Computed values

| formula | system | theory | remark | result |
|---|---|---|---|---|
| β-Si3N4(0001) with 6.0 NH2 and 6.0 NH per nm² | band of the Si-N stretch of NH bonded to Hf and Si (one mode per cell) at the reacting site after the step N-H* + Hf(NEtMe)4 → N-Hf(NEtMe)3* + HNEtMe, 1.5 nm² cell | PBEsol | the product may have lower forms | mean internuclear distance r of the bonds taking part in the stretch 1.715 Å |
| clean nickel (111) surface | ordered monolayer of the phosphonic acid C12H11O3P (R-PO(OH)2 → RPO3H* + ½ H2, R = biphenyl-4-yl), 3.21 molecules per nm², 1 per cell | r2SCAN+rVV10 on rev-vdW-DF2 geometries | this kind of calculation missed its lab check; such changes were mostly too negative | work function change upon coating -1.16 eV |
| the reaction SiCl* → Cl* + Si* on Si-terminated NiSi2(111) precovered with 15.6 Si per nm² | 1.15 nm² cell | harmonic transition-state theory on rev-vdW-DF2 | this method missed its lab check on clean surfaces' barriers; the surface itself rearranges; the barrier may be too high, as the path starts above the reactants' lowest state | base-10 logarithm of the forward reaction rate constant in s⁻¹ at 200 °C 3.5; base-10 logarithm of the forward reaction rate constant in s⁻¹ at 300 °C 5.2; base-10 logarithm of the forward reaction rate constant in s⁻¹ at 400 °C 6.3; log10 of the reverse reaction rate per site in s⁻¹ at unit coverages and 300 °C 6.3 |
| substitutional C_Si at the coincidence-site interface of C54-structure TiSi2(001) with 3C-SiC(111) terminated by Si | substituting for Si 2.0 Å from the interface plane, one solute atom per 0.59 nm², matched at 3:7 surface cells, rotated by 10.7°, SiC strained by 1.6% and 1%, with a the shortest axis and c the longest | r2SCAN | not checked against measurements; an idealized interface, with no sites tried inside the SiC; the solute relaxes over 1 Å off that site | segregation energy from its most stable form, off the lattice sites beside an empty Si site, in bulk TiSi2 (negative if bound) -1.49 eV |